DFT results

r²SCAN+U and HSE06 run on cubic MoKCs2F6 [Fm-3m, cubic] finished: strongest infrared line = 459 cm-1, strongest infrared line's intensity = 1341 km/mol, total infrared intensity = 1881 km/mol, highest polar longitudinal frequency = 516 cm-1
r²SCAN and HSE06 run on monoclinic CoCaN3 [C2/m, monoclinic] finished: strongest infrared line = 1847 cm-1, strongest infrared line's intensity = 7873 km/mol, total infrared intensity = 9274 km/mol, highest polar longitudinal frequency = 1972 cm-1